DFT results

We ran HSE06 ΔSCF on r²SCAN+rVV10 geometries on a C atom (in C5H13AlO; bonded to 3 H and C; one of 2 alike) of reacted AlMe2(OiPr) (turned into C5H13AlFO (with F from the slab, on Si)) on fluorine-passivated Si(100)-2×1 surface with a single F on every dimer atom (adsorbed at a surface density of 0.85 × 10¹⁴ per cm²) (remark: not checked against measurements; other products may be lower) and found that its chemical shift of the C 1s binding energy against C with 3 H and one C as neighbours in the free AlMe2(OiPr) molecule is 0.52 eV.
We ran r²SCAN+rVV10//rev-vdW-DF2 on Ru(PF₃)₂/RuAl(100) (Al-terminated) (remark: the same calculation in rev-vdW-DF2 missed its lab check) and found that its ΔE_form (ref. Ru(s), HF(g), PH₃(g), H₂(g)) is -5.79 eV.
When CH3C(CH2)NH2 adsorbed on Al-terminated θ-CuAl2(001) is calculated with rev-vdW-DF2 (remark: this method missed its lab check on binding energies), the G_ads (harmonic), 10 Pa, 200 °C is -0.37 eV, the G_ads (harmonic), 10 Pa, 300 °C is -0.08 eV and the G_ads (harmonic), 10 Pa, 400 °C is 0.22 eV.
We ran ωB97X-D3(BJ) on a reaction intermediate of IrF₆ + BCl₃ → IrClF₅ + BCl₂F (ligand exchange, gas phase) (quartet, whose only reacting bonds are the old Ir-F and the new B-F) and found that its entropy relative to the separated reactants at 298 K and 1 bar is -123.7 J/(mol K), its d(F–B) of the additional bond between the reactants is 1.54 angstrom, its Mayer bond order for the additional inter-reactant F-B bond is 0.72, its Σq_Hirshfeld (atoms of reactant 1) is 0.05 e and its net unpaired spin population on the atoms from the first reactant is 2.00.
When cobalt metal (space group P6₃/mmc) (compression ∥ [0001], all other σij = 0) is calculated with r2SCAN meta-GGA (remark: not checked against measurements), the ideal compressive strength (first maximum of the true stress) is 45.9 GPa and the compressive engineering strain at peak stress is 14 %.
We ran CCSD(T)//ωB97X-D3(BJ) on the gas-phase dissociative electron attachment e⁻ + MgMe(NH2) → Mg(NH2)⁻ + CH3 (remark: not checked against measurements) and found that its reaction threshold energy from thermochemistry at 0 K is 1.66 eV.
We ran PBEsol on rescaled r²SCAN geometries on a free-standing 0.91 nm thick (111) film of Mo (space group Im-3m) (10 atomic layers) (remark: not checked against measurements) and found that its energy per atom relative to the bulk crystal at 0 K is 0.716 eV atom⁻¹ and its excess energy normalized by the nominal surface area at 0 K is 3.38 J/m².
When interstitial F in amorphous In-Ga-Zn oxide (In:Ga:Zn = 1:2:1) (at a site where it rests at charge -1 as a fluoride ion, with F bonded to In at 2.12 Å, Zn at 2.14 Å, Zn at 2.31 Å, Fermi level at the conduction band minimum, against ½F2) is calculated with HSE06 hybrid DFT (remark: a learned potential made the glass; not checked against measurements; one site in one model), the ΔEf (charge -1) is -3.24 eV.
We ran r²SCAN with HSE06 band edges on N on O's site in HfZrO4 (space group P21) (an ordered alloy, on the 2a site with 2 Zr + 1 Hf + 1 O neighbours at a mean 2.21 Å) (remark: a further charge may be stable; a charge may not be stable; the carriers may be the host's own; this method missed its lab check) and found that its highest stable charge state is 5 e.
We ran r2SCAN meta-GGA on P on Ga's site in ZnInGaO4 (space group R3m) and found that its dNN(P–O) at q = +2 is 1.62 angstrom and its off-center displacement of P (charge state +2) is 0.04 angstrom.
We ran PBE0-D3(BJ) on gaseous PMe2(iPr) and found that its shortest center-to-ligand P-C distance is 1.841 angstrom, its longest P–C distance from central atom to ligand is 1.859 angstrom, its IAO charge on the central P is 0.54 e and its Bader charge of the central P atom is 1.51 e.
We ran r²SCAN+rVV10 on one Au atom on free-standing monolayer 1H-MoS2 with O in place of both S atoms of one column (remark: not checked against measurements) and found that its out-of-plane migration barrier through the layer from the landing site is 5.47 eV.